Simulation summary

When Ti3Ni4Bi4 (I-42m) is calculated with r2SCAN meta-GGA, the effective longitudinal optical phonon frequency is 31 meV.
We ran r2SCAN meta-GGA on LiZnP (F-43m) and found that its effective longitudinal optical phonon frequency is 45 meV.
We ran r2SCAN meta-GGA on Zr2FePdSb2 (I-42d) and found that its effective longitudinal optical phonon frequency is 32 meV.
When Sr2BiScO6 (P21/c) is calculated with r2SCAN meta-GGA, the effective longitudinal optical phonon frequency is 63 meV.
When wurtzite gallium arsenide is calculated with r2SCAN meta-GGA, the effective longitudinal optical phonon frequency is 36 meV.
We ran r2SCAN meta-GGA on zinc thioaluminate (I-42m) and found that its effective longitudinal optical phonon frequency is 48 meV.
When La2MgHfO6 (P2_1/c) is calculated with r2SCAN meta-GGA, the effective longitudinal optical phonon frequency is 66 meV.
We ran r²SCAN+rVV10 and r²SCAN on SrLaCuSe3 (Cmcm) and found that its effective longitudinal optical phonon frequency is 23 meV.
When Ag2CdSiTe3S (Cm) is calculated with r²SCAN+rVV10 and r²SCAN, the effective longitudinal optical phonon frequency is 21 meV.
When AgScZrS4 (Imma) is calculated with r2SCAN meta-GGA, the effective longitudinal optical phonon frequency is 36 meV.
When Y3Cu3Sb4 (I-43d) is calculated with r2SCAN meta-GGA, the effective longitudinal optical phonon frequency is 18 meV.
We ran r²SCAN+rVV10 and r²SCAN on aluminum monotelluride (P6_3/mmc) and found that its effective longitudinal optical phonon frequency is 36 meV.
We ran r2SCAN meta-GGA on Y2Hf2O5Se2 (I4/mmm) and found that its effective longitudinal optical phonon frequency is 56 meV.
When GaAlTeO6 (P4_2nm) is calculated with r2SCAN meta-GGA, the effective longitudinal optical phonon frequency is 84 meV.
When antifluorite dimagnesium carbide is calculated with r2SCAN meta-GGA, the effective longitudinal optical phonon frequency is 72 meV.
When neodymium oxytelluride (I4/mmm) is calculated with r2SCAN meta-GGA, the effective longitudinal optical phonon frequency is 34 meV.
When barium thioaluminate (Cccm) is calculated with r²SCAN+rVV10 and r²SCAN, the effective longitudinal optical phonon frequency is 33 meV.
We ran r2SCAN meta-GGA on magnesium tin nitride (I-42d) and found that its effective longitudinal optical phonon frequency is 82 meV.
We ran r2SCAN meta-GGA on Nd3CuSnS7 (P63) and found that its effective longitudinal optical phonon frequency is 32 meV.
We ran r2SCAN meta-GGA on dithorium oxide phosphate (Cmce) and found that its effective longitudinal optical phonon frequency is 65 meV.
We ran r²SCAN+rVV10 and r²SCAN on ZnGeSe2 (P3m1) and found that its effective longitudinal optical phonon frequency is 22 meV.
We ran r2SCAN meta-GGA on K2PdO2 (Immm) and found that its effective longitudinal optical phonon frequency is 40 meV.
We ran r2SCAN meta-GGA on SrCaHf2O6 (Imm2) and found that its effective longitudinal optical phonon frequency is 60 meV.
We ran r²SCAN+rVV10 and r²SCAN on Ba2SrCaSb2O (Immm) and found that its effective longitudinal optical phonon frequency is 23 meV.